DFT results

rev-vdW-DF2 run on Al[CH₃CH(CH₂)CH₃]2Cl adsorbate on the Al-terminated RuAl(100) slab finished: intramolecular Al–Cl bond length of the adsorbed species = 2.38 Å
rev-vdW-DF2 run on Al(CH₃)ClF adsorbed on the Al-terminated (110) surface of γ-TiAl finished: intramolecular Al–Cl bond length of the adsorbed species = 2.38 Å, intramolecular Al–F bond length of the adsorbed species = 1.87 Å
rev-vdW-DF2 run on AlCpCl adsorbed on Al/Ir-terminated IrAl(110) finished: intramolecular Al–Cl bond length of the adsorbed species = 2.13 Å
rev-vdW-DF2 run on AlH(CH₃)Cl adsorbate on Al₃Ta(110), Al-terminated finished: intramolecular Al–Cl bond length of the adsorbed species = 2.36 Å, intramolecular Al–H bond length of the adsorbed species = 1.81 Å